Cs3Rb2CuSb2 [No. 166] | r2SCAN+rVV10 | V/N: 40.8 A^3/atom
magnesium bromate [No. 4] | r2SCAN meta-GGA | V/N: 14.5 A^3/atom
CoNiBe2 [P4/mmm] | r2SCAN meta-GGA | V/N: 8.6 A^3/atom
La3Rh2Si3 [No. 63], spin polarisation off | r2SCAN meta-GGA | V/N: 22.4 A^3/atom